Compound  Theory  Remark  D(0 K) [eV]
gas-phase dissociation NbF5(NMe3)⁻ → NbF4(NMe3)⁻ + F  ωB97M-V//ωB97X-D3(BJ)  not checked against measurements  6.12
gas-phase dissociation SeH(NHtBu)⁺ → Se(NHtBu) + H⁺  ωB97M-V//ωB97X-D3(BJ)  not checked against measurements; the ion is at best metastable  8.45